crystal & symmetry & theory & remark & highest optical phonon frequency at Γ [cm⁻¹] \\
\hline
ScZrSi$_{2}$Bi$_{2}$ & P4mm, no. 99 & LDA & without LO-TO splitting & 313 \\